Calculated properties

B3 BeS, -1.5% (111) biaxial strain
functional: DFT-PBEsol
electron effective mass: 0.35 m_0

Al8 Ta2 W1 [C2/m], ε_[001] = -3%, uniaxial
functional: OFR2
DOS near E_F (about ±0.4 eV): 0.379 states/eV per atom

Al5 As3 B3 P5 [R3m]
functional: DFT-HSE06
calculated energy gap: 1.3 eV

Br2 La2 Si1 [R-3m]
functional: DFT (LDA)
electron effective mass: 0.30 m_0

Co1 Pd1 Ti4 [P4/mmm]
functional: MACE-MPA-0 (machine-learned potential)
minimum optical phonon frequency ω_min at the Γ point (imaginary modes negative): 94.45 1/cm

Ag1 Al1 Cu1 Pt1 [Pmmm]
functional: PET-OMat-S (machine-learned potential)
mean atomic volume: 15 Å³ per atom

O4 Pb3 [Pbam], +1% (001) biaxial strain
functional: DFT-HSE06
longest center-to-vertex distance in the Pb coordination polyhedron: 3.251 Å
perpendicular strain ε_⊥ along the (001) normal: -0.271 %

Cl6 Rb1 Ta1 [C2/m]
functional: DFT-r2SCAN
remark: doubtful
harmonic average of the effective mass of holes over crystal directions: 1.762 m_0

C6H16Cu2N2O12 [P-1], under 0.5 GPa
functional: HSE06+D3(BJ)
calculated minimum direct band gap: 0.751 eV

Ag1 Cr1 Pd2 [P4/mmm], under 16 GPa
functional: HSEsol
calculated energy gap: 0.0 eV

Co [R-3m]
functional: PBEsol+SOC
DOS near E_F (about ±0.2 eV): 0.956 states/eV per atom
largest atomic spin magnetic moment: 1.598 μ_B
largest orbital moment magnitude on any atom: 0.069 μ_B
observed: Co (phase not stated): ordered moment = 1.71 μB (for Co, spin moment, 3d plus 4s, neutron diffraction)

CdHfO3 [R-3]
functional: DFT-HSE06
calculated minimum direct band gap: 4.837 eV

As2 Ba1 Ge1 O8 [C2/m]
functional: DFT-r2SCAN
heat of formation: -1.9 eV atom⁻¹

Lu1 Se5 [Cmcm], under 4.5 GPa
functional: r2SCAN+D3(BJ)
longest center-to-vertex distance in the Se coordination polyhedron: 2.966 Å
volumetric strain: -11.47 %

Cr1 F6 V1 [R-3]
functional: DFT-HSE06
calculated energy gap: 3.7 eV

Cu7 W6 [R-3m], ε_[1-100] = +1%, uniaxial
functional: DFT-PBEsol
DOS near E_F (about ±0.4 eV): 0.716 states/eV per atom
strain energy per atom: 0.648 meV atom⁻¹
stress along the uniaxial loading direction (positive for tension): 1.812 GPa